Nb2MoGa2 [P4/mbm] by r2SCAN => niobium electric field gradient (V_zz) -1.32 ×10²¹ V/m², Nb-site field-gradient asymmetry parameter 0.64, modulus of the niobium nuclear quadrupole coupling e²Qq/h 10.2 MHz, highest Nb NQR frequency 1.64 MHz, molybdenum electric field gradient (V_zz) 3.11 ×10²¹ V/m², Mo-site field-gradient asymmetry parameter 0.00
perovskite MgCoH3 by r2SCAN => distance to the convex hull 44 meV/atom, atomisation energy per atom 2.90 eV per atom, theoretical density 3.98 g/cm³